Task: estimate the HSE06 result for alpha-TiNBr.
Answer: computed E$_g$^dir 1.60 eV

Q: What does r2SCAN give for tetragonal MnLa$_2$PbS$_5$ [I4/mcm, #140]?
A: The maximum local magnetic moment is 3.96 μ_B, the spontaneous magnetization is 0.00 T and the energy advantage of parallel spin alignment over the best alternative arrangement is -26.5 meV per magnetic atom.

Task: estimate the r2SCAN+rVV10 result for the (11$\bar{1}$) surface plane of monoclinic WTiO$_4$ [P2$_1$/c, #14].
Answer: E$_{surf}$ 1.9 J m⁻²

Task: estimate the r2SCAN result for hexagonal Mo$_3$Mg$_2$O$_8$ [P6$_3$mc, #186] (temperature: 300).
Answer: κ$_L$ along c at 300 K (r2SCAN-BTE) 12.12 W m⁻¹ K⁻¹

Q: What does r2SCAN give for cubic CoFe$_7$ [Im$\bar{3}$m, #229]?
A: The net magnetization is 2.5 Bohr magnetons per atom.

Q: What does r2SCAN give for the (211) surface plane of orthorhombic MoTi$_2$Si [Ama2, #40]?
A: The E$_{surf}$ is 2.2 J m⁻².

Q: What does r2SCAN+D4 give for rhombohedral ScSi$_3$Te$_6$ [R3, #146]?
A: The net magnetization is 0.0 Bohr magnetons per atom.

Q: What does r2SCAN give for monoclinic PbCsSb [C2/m, #12]?
A: The net magnetization is 0.0 Bohr magnetons per atom.

Q: What does a learned potential, on a structure that the potential relaxed and DFT didn't give for cubic In$_4$O [I$\bar{4}$3m, #217]?
A: The MLIP-relaxed volume (no DFT relaxation) is 24.35 Å³/atom, the ΔE$_f$ with both energy and relaxation from an ML potential instead of DFT is -0.336 eV atom⁻¹ and the energy relative to competing phases from a machine-learning potential, on a geometry optimized with the potential but not with DFT is 304 meV atom⁻¹.

Task: estimate the Boltzmann equation in the hybrid HSE06 result for monoclinic Sn$_3$Ca$_2$O$_8$ [C2/m, #12].
Answer: relative coherence contribution to the lattice thermal conductivity at 300 K (BTE, HSE06) 4.44 %, max-to-min anisotropy ratio of the phonon thermal conductivity at 300 K from HSE06 BTE calculations 5.01, smallest principal value of the HSE06 BTE lattice thermal conductivity tensor at 300 K 3.27 W m⁻¹ K⁻¹, HSE06 mean relative line width of the phonon modes at 300 K from the Peierls-Boltzmann equation 1.62 % and orientation-averaged phonon thermal conductivity at 300 K calculated with the HSE06 hybrid functional 8.6 W m⁻¹ K⁻¹

Q: What does r2SCAN+rVV10 give for tetragonal WCu$_2$S$_4$ [P$\bar{4}$2c, #112]?
A: The V/N is 22 Å³/atom.

Q: What does r2SCAN give for cubic RhNa$_6$H$_8$ [Fm$\bar{3}$m, #225]?
A: The net magnetization is 0.0 Bohr magnetons per atom.

Task: estimate the r2SCAN result for trigonal HfMg$_4$N$_4$ [P$\bar{3}$m1, #164].
Answer: density 4.90 g/cm³, energy above the convex hull of competing phases 252 meV atom⁻¹, E$_{coh}$ 4.60 eV atom⁻¹ and density of states at the Fermi level 0.25 per eV per atom

Task: estimate the r2SCAN result for tetragonal AlAg$_2$BTe$_4$ [I$\bar{4}$, #82].
Answer: shear elastic modulus 21 GPa and Young modulus 55 GPa

Task: estimate the r2SCAN with spin-orbit coupling, by independent particles and with the shift to HSE06's gap, at long wavelengths result for tetragonal Ti$_2$Bi$_2$O$_7$ [I$\bar{4}$2d, #122] (gap: HSE06, wavelength: 589, thickness: 500).
Answer: n(0) (IPA, with SOC) 2.53 and Δn(ω→0) (IPA+SOC) 0.036

Task: estimate the r2SCAN result for Sc3ZnAl7Ge [Cmcm].
Answer: density 3.74 g/cm³, energy above the convex hull of competing phases 25 meV atom⁻¹, E$_{coh}$ 4.01 eV atom⁻¹ and density of states at the Fermi level 0.33 per eV per atom

Task: estimate the r2SCAN result for the (22$\bar{5}$) surface plane of monoclinic Rh$_8$Ni$_3$ [C2/m, #12].
Answer: E$_{surf}$ 2.4 J m⁻²

Q: What does r2SCAN+rVV10 give for triclinic AlZn$_3$LiO$_8$H$_8$Br$_4$Cl$_2$ [P1, #1]?
A: The density is 3.42 g/cm³, the energy above the convex hull of competing phases is 22 meV atom⁻¹ and the E$_{coh}$ is 3.57 eV atom⁻¹.

Q: What does r2SCAN+rVV10 give for the (40$\bar{1}$) surface plane of monoclinic Nb$_2$Ti [P2$_1$/m, #11]?
A: The work function is 3.6 eV.

Task: estimate the PBEsol result for trigonal Ga$_{24}$La$_6$Sb$_{29}$ [P$\bar{3}$m1, #164].
Answer: shear elastic modulus 27 GPa and Young modulus 70 GPa

Q: What does r2SCAN give for MnP-type RhGe?
A: The B$_0$ is 169 GPa.

Q: What does r2SCAN give for LiBaC12 [P6/mmm]?
A: The B$_0$ is 148 GPa.

Task: estimate the r2SCAN+rVV10 result for the (0001) surface plane of rhombohedral BiLaOSe$_2$ [R$\bar{3}$m, #166].
Answer: E$_{surf}$ 0.1 J m⁻²

Task: estimate the Eliashberg theory (on r2SCAN's linear response, with PBEsol's spin-orbit correction) result for hexagonal Ge$_2$Te$_3$ [P6$_3$/mmc, #194] (spin-orbit: if heavy).
Answer: ξ$_0$ (clean limit, r2SCAN + any SOC correction) 848 nm and product λ⟨ω²⟩ of EPC constant and mean square phonon frequency in r2SCAN, with any SOC correction 61 meV²